| crystal | space group | system | theory | remark | ionisation energy [eV] |
|---|---|---|---|---|---|
| Ga2SiSe | I-42d | (110) surface, 8.0 Å film | LDA | - | 5.18 |
| (10-10) Cd6SSe5 surface | P31m, trigonal | 12.8 Å film | HSE12s | - | 6.47 |
| (100) ordered In0.6Ga0.4As surface | C2, monoclinic | 18.7 Å film | PBEsol | - | 4.53 |
| InGeS3 | - | nanosheet | HSE06 | - | 6.15 |
| (11-20) Sr2CoCuP2 surface | P-6m2, hexagonal | 5.9 Å film | HSE06 | - | 3.72 |
| (010) Cs3IrF6 surface | C2/m, monoclinic | 12.8 Å film | HSEsol+SOC | - | 4.31 |
| (110) NaGaO2 surface | I-42d, tetragonal | 3.7 Å film | LDA | - | 5.68 |
| (100) ordered Ga0.5Al0.5As0.5Sb0.5 surface | Pmm2, orthorhombic | 10.5 Å film | HSE06 | - | 5.08 |
| SbSe2 | C2/m, monoclinic | nanosheet, 1 layer | r²SCAN+D4 | - | 5.24 |
| ordered HfS1.5Te0.5 | - | nanosheet | BEEF-vdW | doubtful | 5.26 |
| (100) RaBe2P2 surface | I4/mmm, tetragonal | 7.5 Å film | PBEsol | - | 4.06 |
| (010) Bi2Se2Te surface | Immm, orthorhombic | 8.7 Å film | r²SCAN | - | 5.42 |
| (11-20) Sr2AuN surface | R-3m, rhombohedral | 3.8 Å film | rev-vdW-DF2 | - | 2.84 |
| ZrP2O6F2 | - | Cl incorporated on the F sublattice in a sheet, 1 in 6 | r²SCAN | doubtful | 8.15 |
| (11-20) LaLuO3 surface | P3m1, trigonal | 5.6 Å film | HSE06 | - | 4.92 |
| (001) KHSe3 surface | P-1, triclinic | 18.9 Å film | HSE06 | - | 5.37 |
| (100) Ga5NAs4 surface | Imm2, orthorhombic | 5.8 Å film | LDA | - | 5.20 |
| (001) tetragonal BaMoO4 surface | - | 6.3 Å film | r²SCAN+rVV10 | - | 6.96 |
| (001) AuBiO2 surface | P21/m, monoclinic | 11.8 Å film | HSE06 | - | 5.32 |
| (110) BaGeP2 surface | I-42d, tetragonal | 15.2 Å film | HSE06 | - | 4.18 |
| orthorhombic CuGeO3 | - | nanosheet, 2 layers | SCAN+rVV10 | not the ground state | 6.98 |
| (100) ordered In0.6Al0.4As0.2Sb0.8 surface | C2, monoclinic | 19.8 Å film | LDA | - | 4.88 |
| WSSe | Pm, monoclinic | nanosheet, 1 layer | r²SCAN+D3(BJ) | - | 5.57 |
| CdInSbSe | - | (11-20) film, about 9 Å thick (on the ordered crystal's own axes) | PBEsol | - | 5.08 |
| Ca2MnO4 | - | (010)-oriented film, about 14 Å thick (on the ordered crystal's own axes), with Mg for the outermost Ca | r²SCAN | - | 6.27 |
| (100) CdHg2Se2Te surface | Cmc21, orthorhombic | 6.6 Å film | r²SCAN+D3(BJ)-ATM | - | 5.77 |
| TlOCl | - | Br incorporated on the Cl sublattice in a sheet, 1 in 8 | r²SCAN | doubtful | 7.72 |
| (001) SrY2F8 surface | C2, monoclinic | 5.1 Å film | HSE06 | - | 9.73 |
| (11-20) KTlAu2Te2 surface | P-3m1, trigonal | 4.7 Å film | HSE06 | - | 4.36 |
| LiCN4H2O | P-1, triclinic | nanosheet, 2 layers | mBEEF | - | 6.24 |
| TlCrO2Cl2 | Pmm2, orthorhombic | nanosheet, 2 layers | HSE06 | doubtful | 8.05 |
| LaAt3 | - | Br incorporated on the At sublattice (2-fold site) in a sheet, 1 in 24 | HISS | - | 6.37 |